ωB97M-V//r2SCAN+rVV10 run on Si(OEt)4 adsorbed on Si(100)-(2×1), with one F on each dimer atom, coverage 0.85 per nm², reacted: split into SiC6H15O3F (with F from the surface, unbound) and C2H5O (on Si), 1 Si-O bond opened (remark: not checked against measurements; other products may be lower) finished: E_ads for reactive adsorption from the gas phase (negative if exothermic) = -1.16 eV
r2SCAN+rVV10 run on AlMe3 adsorbed on α-cristobalite SiO2(101) with 4.9 OCH3 per nm², coverage 0.61 per nm², reacted: split into AlC2H6 (on O) and C2H6 (with CH3 from the surface, unbound), 1 Al-C bond opened (remark: not checked against measurements; counts from the monomer, though the vapour can be largely dimers; other products may be lower) finished: E_ads for reactive adsorption from the gas phase (negative if exothermic) = -3.28 eV
RPBE-D3//r2SCAN+rVV10 run on GaMe3 adsorbed on fluorinated wurtzite ZnO(10-10), with 11.9 F per nm², coverage 0.75 per nm², reacted: split into GaC2H6 (on F and O) and CH3 (on Zn), 1 Ga-C bond opened (remark: not checked against measurements; the surface is metastable, as it has a lower form; other products may be lower) finished: E_ads for reactive adsorption from the gas phase (negative if exothermic) = -1.60 eV
rev-vdW-DF2 run on N2O/(2×2)-O/Ru(0001) with a quarter monolayer of hcp-site O, coverage 0.99 per nm², reacted: split into N2 (on Ru) and O (on Ru), 1 N-O bond opened (remark: not checked against measurements; other products may be lower) finished: E_ads for reactive adsorption from the gas phase (negative if exothermic) = -3.60 eV
HSE06-D3//r2SCAN+rVV10 run on HF precursor or reactant on an unpassivated monoclinic HfO2(001) surface, coverage 0.95 per nm², reacted: split into F (on Hf) and H (on O), 1 F-H bond opened (remark: not checked against measurements; the surface is metastable, as it has a lower form) finished: E_ads for reactive adsorption from the gas phase (negative if exothermic) = -3.14 eV
RPBE-D3//r2SCAN+rVV10 run on H2S adsorbed on bare Si0.5Ge0.5(100), with buckled dimers (p(2×2)), coverage 0.82 per nm², reacted: split into SH (on Si) and H (on Ge), 1 S-H bond opened (remark: the same calculation in r2SCAN+rVV10 missed its lab check; one random arrangement of the alloy; other products may be lower) finished: E_ads for reactive adsorption from the gas phase (negative if exothermic) = -1.74 eV
r2SCAN+rVV10 run on Si(nPr)Cl3 adsorbed on amorphous Al2O3 with 7.2 OH per nm², coverage 0.90 per nm², reacted: split into SiC3H7Cl2 (on O) and Cl (unbound), 1 Si-Cl bond opened (remark: not checked against measurements; one small patch, and a learned potential made the glass; the surface is metastable, as it has a lower form; other products may be lower) finished: E_ads for reactive adsorption from the gas phase (negative if exothermic) = -1.47 eV
r2SCAN+rVV10 run on GaI3(ads) on clean Cu(111), coverage 1.14 per nm², reacted: split into GaI (on Cu) and 2 × I (on Cu), 2 Ga-I bonds opened (remark: this method missed its lab check; counts from the monomer, though the vapour can be largely dimers; other products may be lower) finished: E_ads for reactive adsorption from the gas phase (negative if exothermic) = -3.74 eV
r2SCAN+rVV10 run on AlEt3 adsorbed on bare rutile SnO2(110), coverage 0.78 per nm², reacted: split into AlC2H5 (on O) and C4H10 (unbound), 2 Al-C bonds opened and 1 C-C bond formed (remark: not checked against measurements; electrons probably enter the slab's conduction band, so it's sensitive to the cell and method; depends on the slab's thickness; counts from the monomer, though the vapour can be largely dimers; other products may be lower) finished: E_ads for reactive adsorption from the gas phase (negative if exothermic) = -4.64 eV
rev-vdW-DF2 run on distorted cubic TaN(100), bare, with adsorbed H2O2, coverage 0.65 per nm², reacted: split into 2 × OH (on Ta), 1 O-O bond opened (remark: the same calculation in r2SCAN+rVV10 missed its lab check; the thin slab distorts; the surface is metastable, as it has a lower form; other products may be lower) finished: E_ads for reactive adsorption from the gas phase (negative if exothermic) = -6.63 eV
vdW-DF2 run on Cl2 over Mo(110) half covered by a (2×1) O adlayer in threefold hollows, coverage 0.89 per nm², reacted: split into 2 × Cl (on Mo), 1 Cl-Cl bond opened (remark: not checked against measurements) finished: E_ads for reactive adsorption from the gas phase (negative if exothermic) = -4.32 eV
ωB97M-V//r2SCAN+rVV10 run on MoF6 adsorbed on hydroxylated anatase TiO2(001), with 4.7 terminal OH per nm², coverage 0.78 per nm², reacted: split into MoOF5 (with O from the surface, on Ti) and F (on Ti), 1 Mo-F bond opened (remark: not checked against measurements; the real surface's reconstruction is left out; other products may be lower) finished: E_ads for reactive adsorption from the gas phase (negative if exothermic) = -2.58 eV
rev-vdW-DF2 run on Ru(acac)3/W(110) (bare surface), coverage 0.67 per nm², reacted: split into RuC10H14O4 (on W) and C5H7O2 (on W), 2 Ru-O bonds opened (remark: the same calculation in r2SCAN+rVV10 missed its lab check; other products may be lower) finished: E_ads for reactive adsorption from the gas phase (negative if exothermic) = -6.63 eV
rev-vdW-DF2//r2SCAN+rVV10 run on HfI4 adsorbate on a bare α-MoO3(010) slab, coverage 0.77 per nm², reacted: its Hf on 2 O, 1 of its I on 1 O, rearranged, and in the adsorbate 1 I-I bond formed (remark: not checked against measurements; electrons probably enter the slab's conduction band, so it's sensitive to the cell and method; other products may be lower) finished: E_ads for reactive adsorption from the gas phase (negative if exothermic) = -0.80 eV
RPBE-D3//r2SCAN+rVV10 run on H2O precursor or reactant on an unpassivated monoclinic ZrO2(-111) surface, coverage 0.75 per nm², reacted: split into OH (on Zr) and H (on O), 1 O-H bond opened (remark: other products may be lower) finished: E_ads for reactive adsorption from the gas phase (negative if exothermic) = -1.17 eV
r2SCAN+rVV10 run on Si2Cl6 adsorption on clean Ia-3 In2O3(111), coverage 0.56 per nm², reacted: split into SiOCl3 (with O from the surface, unbound), Cl (on In) and SiCl2 (on O), 1 Si-Si and 1 Si-Cl bonds opened (remark: not checked against measurements; electrons probably enter the slab's conduction band, so it's sensitive to the cell and method; other products may be lower) finished: E_ads for reactive adsorption from the gas phase (negative if exothermic) = -5.03 eV
r2SCAN+rVV10 run on atomic O adsorbed on β-Si3N4(0001) with 6.0 Cl and 6.0 NH per nm², coverage 0.67 per nm², reacted: OCl (with Cl from the surface, on Si) (remark: not checked against measurements; other products may be lower) finished: E_ads for reactive adsorption from the gas phase (negative if exothermic) = -2.74 eV
RPBE-D3//r2SCAN+rVV10 run on HfI4 adsorbed at the bare (111) facet of Cu2O, coverage 0.81 per nm², reacted: CuHfI4 (with Cu from the surface, on Cu and O) (remark: not checked against measurements; the surface is metastable, as it has a lower form; other products may be lower) finished: E_ads for reactive adsorption from the gas phase (negative if exothermic) = -5.20 eV
ωB97M-V//r2SCAN+rVV10 run on GeCl4 adsorbate on a bare germanium (100) substrate, p(2×2) buckled-dimer surface, coverage 0.78 per nm², reacted: split into GeCl2 (on Ge) and 2 × Cl (on Ge), 2 Ge-Cl bonds opened (remark: the same calculation in r2SCAN+rVV10 missed its lab check; other products may be lower) finished: E_ads for reactive adsorption from the gas phase (negative if exothermic) = -3.35 eV
r2SCAN+rVV10 run on HF adsorption complex on OH-covered amorphous InGaZnO4, with 6.9 OH groups/nm², coverage 0.86 per nm², reacted: split into F (on Ga) and H (on O), 1 F-H bond opened (remark: not checked against measurements; one small patch, and a learned potential made the glass; the surface is metastable, as it has a lower form; other products may be lower) finished: E_ads for reactive adsorption from the gas phase (negative if exothermic) = -1.66 eV